DFT results

Q: What does PBEsol on HSE06 geometries give for substitutional Tc on the Al site (Tc_Al) in aluminium nitride (charge -1, spin 5/2, about C3v symmetry, nucleus: Al with 4 N at 1.89 Å, 5.05 Å from the atom with the most spin) (remark: the isotropic part lacks core polarization)?
A: The isotropic ²⁷Al hyperfine coupling a is 4.14 MHz and the axial ²⁷Al hyperfine coupling b (A∥ = a + 2b) is 0.37 MHz.

Task: estimate the HSE06 result for the Ge–C complex (Ge_Al–C_Al) in α-aluminum(III) oxide (R-3c, No. 167) (charge -1, spin 1/2, about C3 symmetry, nucleus: Al with 6 O at 1.84 to 2.00 Å, 4.4 Å from the atom with the most spin, mean of 3 alike) (remark: this charge is never the stable one; the isotropic part lacks core polarization).
Answer: isotropic ²⁷Al hyperfine coupling a 6.92 MHz and axial ²⁷Al hyperfine coupling b (A∥ = a + 2b) 0.58 MHz